Computed values

Cu on B in OFF-type silica with 3 Ge by PBE-D4 -> N2 binding energy 78.2 kJ/mol, CO2 binding energy 44.8 kJ/mol, volumetric mass density 1.89 g/cm³, diameter of the largest free sphere (D_f) 5.8 Å